DFT results

TaWS3Te (Cm), sheet, 1 layer | LDA (remark: doubtful: it includes the strain energy of another functional's geometry) | formation energy -0.83 eV per atom
Co4Pd3Ni3 (P3m1) | PBEsol | formation energy 0.09 eV per atom
α-ruthenium tetraphosphide (P2₁/c) | LDA (remark: doubtful: it includes the strain energy of another functional's geometry) | formation energy -0.51 eV per atom
ScHf2Zr3N6 (C2/m) | PBEsol | formation energy -1.97 eV per atom
Nb₂S₃ (C2/m) | LDA (remark: doubtful: it includes the strain energy of another functional's geometry) | formation energy -1.29 eV per atom
Ag₂CdSiS₄ (I-42m) | r2SCAN+SOC (remark: doubtful: it includes the strain energy of another functional's geometry) | formation energy -0.58 eV per atom
HfTiSn (P-62m) | HSE06 (remark: doubtful: it includes the strain energy of another functional's geometry) | formation energy -0.40 eV per atom
Y₂RuNi (P4/mmm) | r2SCAN (remark: doubtful: it includes the strain energy of another functional's geometry) | formation energy -0.38 eV per atom
ZrTiPd (P4/nmm) | r2SCAN+rVV10 (remark: doubtful: it includes the strain energy of another functional's geometry) | formation energy -0.47 eV per atom
Y₆Bi₂SbO₆ (Fmmm) | optB88-vdW (remark: doubtful: it includes the strain energy of another functional's geometry) | formation energy -3.04 eV per atom
Y₄MnRe₅Ni₂Si₈ (I-42m) | r2SCAN | formation energy -0.64 eV per atom
Ca₄Ag₃AuPb₈ (I-42m) | BEEF-vdW (remark: doubtful: it includes the strain energy of another functional's geometry) | formation energy -0.27 eV per atom
Sc₃BC₃ (P4/mmm) | r2SCAN | formation energy -0.74 eV per atom
CdAl4Sb2As2Se (Pm) | r2SCAN (remark: doubtful: it includes the strain energy of another functional's geometry) | formation energy -0.48 eV per atom
TaNb₂W₂Mo (Cmmm) | HSE06 (remark: doubtful: it includes the strain energy of another functional's geometry) | formation energy -0.06 eV per atom
W₂OsTe₄ (P-1) | mBEEF (remark: doubtful: it includes the strain energy of another functional's geometry) | formation energy -0.12 eV per atom